When VBr2Cl [C2/m] is calculated with r2SCAN+U+rVV10, the density is 3.87 g/cm³ and the energy above competing phases is 4 meV/atom.

When BaYCuTe3 [Cmcm] is calculated with DFT-PBE, the density is 5.88 g/cm³, the energy above competing phases is -32 meV/atom and the cohesive energy is 4.07 eV/atom.

We ran DFT (r2SCAN) on Li3SbS4 [Pmn21] and found that its density is 2.56 g/cm³, its energy above competing phases is -30 meV/atom and its cohesive energy is 3.38 eV/atom.

When Ta4BTe [Cmcm] is calculated with DFT-PBE, the density is 13.29 g/cm³, the energy above competing phases is 36 meV/atom, the cohesive energy is 7.22 eV/atom and the states at Fermi level is 0.43 per eV per atom.

We ran DFT-PBE on Rb3AlF6 [Fm-3m] and found that its density is 3.58 g/cm³, its energy above competing phases is 6 meV/atom and its cohesive energy is 4.40 eV/atom.

When Cs2CdPdBr6 [Fm-3m] is calculated with DFT (r2SCAN), the density is 4.99 g/cm³, the energy above competing phases is 44 meV/atom, the cohesive energy is 2.71 eV/atom and the states at Fermi level is 0.05 per eV per atom.

We ran r2SCAN+rVV10 on CdAu2Se2 [C222] and found that its density is 8.22 g/cm³, its energy above competing phases is 136 meV/atom and its cohesive energy is 3.06 eV/atom.

We ran DFT (r2SCAN) on NaMgCd3P3 [P21/m] and found that its density is 4.42 g/cm³, its energy above competing phases is 0 meV/atom and its cohesive energy is 2.43 eV/atom.

We ran DFT (r2SCAN) on zinc (Zn) [P-3m1] and found that its density is 7.41 g/cm³, its energy above competing phases is 15 meV/atom, its cohesive energy is 1.46 eV/atom and its states at Fermi level is 0.21 per eV per atom. In experiments on Zn (distorted hcp, P63/mmc), the density is 7.14 g/cm³ (298 K). In experiments on Zn (hcp, P63/mmc), the cohesive energy is 1.35 eV per atom (0 K).

When KCuF4 [Immm] is calculated with DFT (r2SCAN), the density is 3.19 g/cm³ and the cohesive energy is 3.56 eV/atom.

When Ni3VTe4 [P-43m] is calculated with DFT (r2SCAN), the density is 6.58 g/cm³, the energy above competing phases is 56 meV/atom, the cohesive energy is 3.72 eV/atom and the states at Fermi level is 0.50 per eV per atom.

We ran DFT (r2SCAN) on Na3BiCdO5 [P-1] and found that its density is 6.04 g/cm³, its energy above competing phases is -1 meV/atom and its cohesive energy is 3.57 eV/atom.

We ran DFT (r2SCAN) on NiBe7B [R3m] and found that its density is 3.01 g/cm³, its cohesive energy is 4.10 eV/atom and its states at Fermi level is 0.19 per eV per atom.

When MgAu2Al [Fm-3m] is calculated with DFT-PBE, the density is 10.77 g/cm³, the energy above competing phases is 30 meV/atom, the cohesive energy is 3.24 eV/atom and the states at Fermi level is 0.27 per eV per atom.

When Be4OF6 [P63mc] is calculated with r2SCAN+rVV10, the density is 2.51 g/cm³, the energy above competing phases is 61 meV/atom and the cohesive energy is 5.53 eV/atom.

When CsVN2 [Fd-3m] is calculated with r2SCAN+rVV10, the density is 4.94 g/cm³, the energy above competing phases is -200 meV/atom and the cohesive energy is 4.85 eV/atom.

We ran r2SCAN+U on LiMg2Mn2CrO8 [Cm] and found that its density is 4.05 g/cm³.

We ran r2SCAN+U on CaIrO3-type iron(III) oxide and found that its density is 5.55 g/cm³ and its energy above competing phases is 176 meV/atom. In the lab, Fe2O3 (hexagonal, R-3c) shows a density of 5.25 g/cm³ (298 K).

We ran DFT (r2SCAN) on lithium iron arsenide (LiFeAs) [P4/nmm] and found that its density is 4.84 g/cm³, its cohesive energy is 3.53 eV/atom and its states at Fermi level is 0.076 per eV per atom.

When TiVP2 [Pnnm] is calculated with DFT (r2SCAN), the density is 4.41 g/cm³, the energy above competing phases is 45 meV/atom, the cohesive energy is 5.10 eV/atom and the states at Fermi level is 0.51 per eV per atom.

When strontium molybdate(IV) (SrMoO3) [P21/m] is calculated with r2SCAN+U, the density is 5.99 g/cm³ and the energy above competing phases is -38 meV/atom. When SrMoO3 (perovskite, Pm-3m) is measured, the density is 6.12 g/cm³ (from unit-cell volume).

We ran r2SCAN+rVV10 on In3Te4 [R-3m] and found that its density is 6.55 g/cm³, its energy above competing phases is 23 meV/atom, its cohesive energy is 2.97 eV/atom and its states at Fermi level is 0.18 per eV per atom.

We ran DFT (r2SCAN) on Ca2InTaO6 [P21/c] and found that its density is 6.28 g/cm³, its energy above competing phases is -12 meV/atom and its cohesive energy is 6.14 eV/atom.

We ran DFT-PBE on Sr3Mn2O7 [I4/mmm] and found that its density is 5.47 g/cm³, its energy above competing phases is 21 meV/atom and its cohesive energy is 5.25 eV/atom.

We ran r2SCAN+rVV10 on Li2SrAs [P4/nmm] and found that its density is 3.01 g/cm³, its energy above competing phases is 69 meV/atom, its cohesive energy is 2.91 eV/atom and its states at Fermi level is 0.19 per eV per atom.

When Ba2NiCoO6 [R-3m] is calculated with DFT (r2SCAN), the density is 6.44 g/cm³, the energy above competing phases is 81 meV/atom and the cohesive energy is 4.97 eV/atom.

We ran DFT (r2SCAN) on Y2Mn3Co14 [R-3m] and found that its density is 7.78 g/cm³, its cohesive energy is 4.47 eV/atom and its states at Fermi level is 0.69 per eV per atom.

We ran DFT (r2SCAN) on CsRhHgAs [P4/nmm] and found that its density is 7.25 g/cm³, its energy above competing phases is 44 meV/atom, its cohesive energy is 2.88 eV/atom and its states at Fermi level is 0.45 per eV per atom.

When LiIn5Se8 [P-42m] is calculated with DFT (r2SCAN), the density is 4.99 g/cm³, the energy above competing phases is 3 meV/atom and the cohesive energy is 3.20 eV/atom.

When AuI2Br [P-1] is calculated with r2SCAN+rVV10, the density is 6.31 g/cm³, the energy above competing phases is 8 meV/atom and the cohesive energy is 2.10 eV/atom.

We ran DFT-PBE on SbB3O6 [C2] and found that its density is 1.01 g/cm³, its energy above competing phases is 24 meV/atom and its cohesive energy is 6.13 eV/atom.

We ran r2SCAN+rVV10 on Cs2InGaCl6 [Fm-3m] and found that its density is 3.67 g/cm³ and its cohesive energy is 3.26 eV/atom.